Computed values

## Ta3W2 [#69], on the lattice of W2Mo3
r2SCAN+rVV10 results
density of states within about 0.2 eV of the Fermi energy: 0.731 states/eV per atom

## tetragonal C2La [#139]
r2SCAN+D4 results
density of states within about 0.2 eV of the Fermi energy: 0.325 states/eV per atom
average Fermi velocity: 7.583 10⁵ m/s

## hexagonal close-packed Ge
r2SCAN meta-GGA results
density of states within about 0.2 eV of the Fermi energy: 0.403 states/eV per atom

## In2Ni3Sb2 [#12], +4.5% shear strain between [100] and [010]
DFT-LDA results
density of states within about 0.2 eV of the Fermi energy: 0.495 states/eV per atom